Calculated properties

Compound  Symmetry  System  Theory  Remark  Result
reaction Rh(C2H4)2(acac)* → Rh(CH3C(O)CHC(CH2)O)(C2H4)2* + H* on Rh(111)  -  acac: acetylacetonate  rev-vdW-DF2  it probably has a faster way to split  C-H distance in the transition state (breaking bond) 1.40 Å; magnitude of the transition state's imaginary frequency (rigid slab) 688 cm-1; net Bader charge on the adsorbate in the transition state -0.31 e; zero-point correction to the forward barrier -0.15 eV
Sn(NMe2)4 adsorbed on bare W(110)  -  coverage 0.88 per nm², intact  vdW-DF2  the same calculation in r2SCAN+rVV10 missed its lab check; at best metastable, as a reacted form is lower in r2SCAN+rVV10  adsorption energy (negative if bound) -1.91 eV
O vacancy near the amorphous Al<sub>2</sub>O<sub>3</sub>/amorphous InGaZn<sub>4</sub>O<sub>7</sub> interface  -  within non-crystalline Al<sub>2</sub>O<sub>3</sub>, 0.4 Å from interface no. 2  HISS  one site in one model; a metastable level in HSE06; the same calculation in HSE06 missed its lab check  transition level above valence band of amorphous InGaZn4O7 (+1/0) 2.75 eV
dissociation of adsorbed SiN into adsorbed N and Si on Ru(0001)  -  -  optB88-vdW//rev-vdW-DF2  not checked against measurements  reaction energy (each species adsorbed separately) -0.53 eV
bare (001) surface of C54-TiSi<sub>2</sub>  -  surface Si atom (bonded to 4 Ti, and to 2 C and W of the adsorbate; 0.2 Å above the adsorbate-free surface's top heavy atom) beside intact adsorbed W(CO)6, surface coverage 0.64 nm⁻²  PBEsol ΔSCF on r2SCAN+rVV10 geometries  its lab check passed, but had no case like this; the thin slab distorts; the surface is metastable, as it has a lower form; at best metastable, as a reacted form is lower  core-level Si 2p3/2 binding energy (from the Fermi level, calibrated to one measured line) 99.87 eV; core-level Si 2p3/2 binding-energy shift (relative to the substrate's own line) 0.72 eV
dissociation of adsorbed TiH(NH)F into adsorbed Ti(NH)F and H on the N/Ti-terminated TiN(100) surface  -  -  harmonic transition-state theory on RPBE//rev-vdW-DF2  -  log10 of the forward rate constant in s⁻¹ (200 °C) -2.4; log10 of the forward rate constant in s⁻¹ (300 °C) 0.4; log10 of the forward rate constant in s⁻¹ (400 °C) 2.3; log10 of the backward rate constant in s⁻¹ (300 °C, per site at unit coverages) 8.9
elementary step SiFI3* → SiI3* + F* on the Si-terminated (011) surface of IrSi (axes b < a < c)  -  -  rev-vdW-DF2  not checked against measurements  reaction energy (each species adsorbed separately) -1.72 eV
first transition state in the aqueous oxidation of the Si-Ge bond of SiH(OH)2-GeH3 (a cluster model of SiGe) by H2O2  -  3 further explicit waters, etchant at 1 mol/L, multistep oxidation; at this point: Si-O forms and H transfer  B3LYP-D4/C-PCM  -  Si-Ge distance (bond to the leaving group) 2.406 Å; magnitude of the imaginary frequency 445 cm-1; Si-O distance (forming bond) 1.967 Å; angle between the forming bond and the bond to the leaving group 89 degrees
the aqueous cleavage of the Si-O bond of SiH3-OH by HF  -  3 further explicit waters, etchant at 1 mol/L, associative path  ωB97M-V/SMD//B3LYP-D4  this method missed its lab check; the change with temperature is unreliable  Gibbs energy barrier at 80 °C (largest rise from the reactants or any minimum reached first) 63.6 kJ/mol; log10 of the Eyring rate per bond in s⁻¹ (80 °C, 1 mol/L of etchant) 3.5
amorphous In-Ga mixed oxide with a molar In-to-Ga ratio of 1:1  -  Ga atom (bonded to 4 O; 3.79 Å from the defect) at interstitial H (charge +1; as a hydroxyl; nearest metals Ga at 2.4 Å, In at 2.6 Å, In at 2.6 Å, In at 2.9 Å and In at 3.2 Å)  HSE06 on r2SCAN geometries  such values missed their lab check; a learned potential made the glass  quadrupole coupling C_Q of ⁷¹Ga -26.1 MHz
α-cristobalite SiO<sub>2</sub>(101) terminated by 4.9 non-geminal single silanol groups per nm²  -  reaction O-Ru(EtCp)* + H2O → O-Ru(OH)* + EtCpH (co-reactant's ligand exchange; following O-H* + Ru(EtCp)(dmpd) → O-Ru(EtCp)* + Hdmpd; the grafted Ru is bonded to one O and one OH of the surface; dmpd = 2,4-dimethylpentadienyl), lateral cell area of 1.63 nm²  transition-state theory on ωB97M-V//r2SCAN+rVV10 with a CCSD(T) cluster correction  r2SCAN+rVV10 missed its lab check on barriers; a lower path may exist; a spin crossing wasn't calculated; the products lie above the transition state  log10 of the rate of crossing the barrier in s⁻¹ (from the gas at 1 Torr, per free site, 100 °C) -6.1; log10 of the rate of crossing the barrier in s⁻¹ (from the gas at 1 Torr, per free site, 200 °C) -4.6; log10 of the rate of crossing the barrier in s⁻¹ (from the gas at 1 Torr, per free site, 300 °C) -3.7; log10 of the rate of crossing the barrier in s⁻¹ (from the gas at 1 Torr, per free site, 400 °C) -3.0; log10 of the rate constant of crossing the barrier in s⁻¹ (from the adsorbed state, 100 °C) -5.2; log10 of the rate constant of crossing the barrier in s⁻¹ (from the adsorbed state, 200 °C) -1.6
decomposition of adsorbed AlH(CH<sub>3</sub>)<sub>2</sub>Cl to adsorbed AlH(CH<sub>3</sub>)Cl and adsorbed CH<sub>3</sub> on Al/Ir-terminated IrAl(110)  -  -  harmonic transition-state theory on r2SCAN+rVV10//rev-vdW-DF2  the same calculation in rev-vdW-DF2 missed its lab check on barriers; a bond is so stretched that an adsorbate may be little more than its pieces; the barrier may be far too high, as the path may not begin at the reactant's lowest pose; no saddle, as the path falls straight to the products  log10 of the forward rate constant in s⁻¹ (200 °C) 12.1; log10 of the forward rate constant in s⁻¹ (300 °C) 12.3; log10 of the forward rate constant in s⁻¹ (400 °C) 12.4; log10 of the backward rate constant in s⁻¹ (300 °C, per site at unit coverages) 8.2
N(CH<sub>3</sub>)<sub>2</sub> group transfer from adsorbed Al(N(CH<sub>3</sub>)<sub>2</sub>)(CH<sub>3</sub>)<sub>2</sub> to the Al-terminated Al<sub>3</sub>Ta(110) surface leaving adsorbed Al(CH<sub>3</sub>)<sub>2</sub>  -  -  harmonic transition-state theory on optB88-vdW//rev-vdW-DF2  the same calculation in rev-vdW-DF2 missed its lab check on barriers  log10 of the forward rate constant in s⁻¹ (200 °C) 4.5; log10 of the forward rate constant in s⁻¹ (300 °C) 6.1; log10 of the forward rate constant in s⁻¹ (400 °C) 7.2; log10 of the backward rate constant in s⁻¹ (300 °C, per site at unit coverages) 8.0; log10 of the reaction probability per collision from the gas (300 °C) 0.0
TiTaN<sub>2</sub>  I4<sub>1</sub>/amd, No. 141  vacancy-mediated migration of Ni, alloy with ordered site occupancy, diffusing atom at a N lattice site, forming a pair with a missing N atom  r2SCAN meta-GGA  this method missed its lab check  activation energy of diffusion at a fixed vacancy concentration 2.55 eV
CH3C(CH2)N adsorbed on Si-terminated CoSi2(111)  -  -  rev-vdW-DF2  -  net Bader charge on the adsorbate -1.27 e; work function change on adsorption (one adsorbate per 1.12 nm²) -0.83 eV; highest harmonic wavenumber of the adsorbate 3040 cm-1
wurtzite Al<sub>0.83</sub>Sc<sub>0.17</sub>N doped with 16.7% Gd on the cation sites  -  stress-free, Al<sub>32</sub>Sc<sub>8</sub>Gd<sub>8</sub>N<sub>48</sub> SQS supercell, one configuration  r2SCAN meta-GGA  not checked against measurements  lattice constant a 3.314 Å; lattice constant c 5.127 Å
gas-phase reaction IrCp(CO)(NMe3) → IrCp(NMe3) + CO  -  -  a collision-limit estimate on r2SCAN-D4//PBE0-D3(BJ)  not checked against measurements; a species has a lower, rearranged form  log10 of an upper bound on the high-pressure rate constant in s⁻¹ (200 °C) -14.2; log10 of an upper bound on the high-pressure rate constant in s⁻¹ (300 °C) -8.4; log10 of an upper bound on the high-pressure rate constant in s⁻¹ (400 °C) -4.4
amorphous Al2O3 with 7.2 OH per nm²  -  reaction Mo(CO)6 → Mo(CO)5* + CO at a full inhibitor layer of acetylacetone (enol) (bound by Hacac + OH* → C5H7O2* + H2O; 3.6 per nm²), 1.11 nm² cell  HSE06-D3(BJ)//r2SCAN+rVV10  not checked against measurements; a surface atom is drawn up, over an unknown barrier; one patch of a glass that a learned potential made; the slab has a lower form  reaction energy (from the separated reactants to the adsorbed products) 1.28 eV; reaction energy (from the separated reactants to the separated products) 1.30 eV
Gd-doped polar orthorhombic Hf<sub>0.5</sub>Zr<sub>0.5</sub>O<sub>2</sub> (Pca2₁) with Gd on 6.25% of cation sites and charge-compensating vacancies on 1.56% of O sites  -  (001) film with ε<sub>xx</sub> = ε<sub>yy</sub> = -1% in the film plane, one Hf<sub>15</sub>Zr<sub>15</sub>Gd<sub>2</sub>O<sub>63</sub> SQS supercell, homogeneous reversal via space group Pbcm, O atoms traversing the cation planes  DFT-LDA  not checked against measurements  switching barrier 143.4 meV per formula unit; energy of the reversed state relative to the start, with the dopants left in place 2.9 meV per formula unit; spontaneous polarization (half the charge switched along c) 66.4 μC/cm²
O diffusion into the Cu(100) surface  -  1.7 O atoms/nm², from the lowest-energy site within 2.15 Å below the surface to the lowest-energy site at a depth of 2.15–4.3 Å  BEEF-vdW on rescaled rev-vdW-DF2 geometries  -  overall barrier (without zero-point energy) 0.25 eV
gas-phase dissociation InCl3(thf) → InCl3 + THF  -  thf: tetrahydrofuran  r2SCAN-D4//ωB97X-D3(BJ)  not checked against measurements  bond dissociation energy at 0 K 1.17 eV
gas-phase dissociation Mo(SiH3)F5⁺ (rearranged) → MoF5 + SiH3⁺  -  -  ωB97M-V//ωB97X-D3(BJ)  not checked against measurements  dissociation energy at 0 K 2.27 eV
NH<sub>2</sub>/NH-terminated β-Si<sub>3</sub>N<sub>4</sub>(0001) with 6.0 NH<sub>2</sub> nm⁻² and 6.0 NH nm⁻²  -  surface N atom (bonded to 2 H and Si, and to B of the adsorbate; donating 2 H bonds to N; 0.1 Å below the adsorbate-free surface's top heavy atom) beside intact adsorbed BCl3, surface coverage 0.67 nm⁻²  HSE06 ΔSCF on r2SCAN+rVV10 geometries  its lab check passed, but had no case like this  core-level N 1s binding energy (from the vacuum level of the adsorbate-free surface, calibrated to one measured line) 403.56 eV; core-level N 1s binding-energy shift (relative to the substrate's own line) 3.12 eV
polar orthorhombic (Pca21) HfO2  -  (011) film at -2% biaxial strain  r2SCAN+rVV10  not checked against measurements  calculated band gap 4.97 eV
antipolar orthorhombic Pbca Hf<sub>0.75</sub>Zr<sub>0.25</sub>O<sub>2</sub> with 1.56% uncompensated O vacancies on the O sites  -  stress-free, Hf<sub>24</sub>Zr<sub>8</sub>O<sub>63</sub> SQS supercell, one configuration  DFT (PBEsol)  not checked against measurements  calculated band gap (counting any defect levels) 1.48 eV
SiCl<sub>3</sub>I(ads) → SiCl<sub>2</sub>I(ads) + Cl(ads) on TiSi(210) (Si termination, b < c < a setting)  -  -  rev-vdW-DF2  this method missed its lab check; DFT didn't follow the whole path  activation barrier from the adsorbed reactant 0.26 eV; energy of the transition state relative to the gas-phase reactant -0.59 eV
interstitial N in a stack of amorphous Al2O3 between W(110) electrodes with 6.2 more O per nm²  -  1.3 Å from the electrode's outer plane at interface 1, 8.8×10¹³ per cm²  LAK  one site in one model; the defect moves or rebonds away from this site  number of Bader electrons that the electrode gains from the defect -1.39; Bader charge of the N atom -1.78 e
amorphous InGaZnO_x (In/Ga/Zn molar ratio 3/1/1)  -  In atom (neighbours O at 2.03, 2.15, 2.16, 2.16, 2.38 and 2.55 Å; nearest metal Zn at 3.00 Å; 2.77 Å from the defect) at interstitial H (charge +1; as a hydroxyl; nearest metals In at 2.6 Å, In at 2.6 Å, In at 2.8 Å, In at 2.9 Å and In at 3.1 Å)  HSE06 on r2SCAN geometries  such values missed their lab check, which had only other elements; a learned potential made the glass  quadrupole coupling C_Q of ¹¹⁵In -321 MHz; field-gradient asymmetry η 0.68
T-phase (P4mm) PbTiO<sub>3</sub> (001) layer between two grounded Pt (001) contacts  -  17 cation planes thick, ending in TiO2, fcc Pt strained to fit the film, abrupt single-domain model, with Sn in place of all the outermost cations at its top interface, polarized away from the top interface  LDA on r2SCAN+rVV10 geometries  not checked against measurements  out-of-plane electric field in the film (negative if it opposes the polarization) -0.9 MV/cm
borophosphosilicate glass with three B and two P to 14 Si (modelled as Si28B6P4O75)  -  reaction B-O + H2 → B-H + H-O of one molecule with one B-O bond, at one 1.35 Å bond picked as typical, with the attacked B bonded to 3 O, and the leaving O to 1 B and 1 Si at an angle of 142° to the bond, at the transition state  r2SCAN+rVV10  the glass is a bond-switching model  imaginary wavenumber with the rest of the glass held still 1269 cm-1; distance from the attacked B to the leaving O 1.59 Å; distance from the attacked B to the molecule's attacking H 1.35 Å; distance from the molecule's attacking H to the transferred H 1.06 Å; distance from the leaving O to the transferred H 1.22 Å
otherwise H-passivated (110) surface of Ge  -  gain peak (mostly the Ge-H stretch of GeH bonded to three Ge) in the infrared difference spectrum (after less before, reacting groups only, field normal to the surface, 20 cm-1 line width) of the step Si2H6(g) → Si2H5* + H* (at two bonded surface atoms (bare Ge and bare Ge)), A<sub>cell</sub> = 1.4 nm²  r2SCAN+rVV10  the product may have lower forms  harmonic wavenumber 2065 cm-1
AlH(N(CH3)2)2 adsorbed on Al-terminated Al3Ti(110)  -  -  rev-vdW-DF2  -  shortest bond from adsorbate Al to surface Al 2.61 Å; shortest bond from adsorbate Al to surface Ti 2.68 Å; shortest bond from adsorbate N to surface Al 2.10 Å; shortest bond from adsorbate H to surface Al 1.77 Å; longest Al-N bond length within the adsorbate 1.97 Å; C-N bond length within the adsorbate 1.48 Å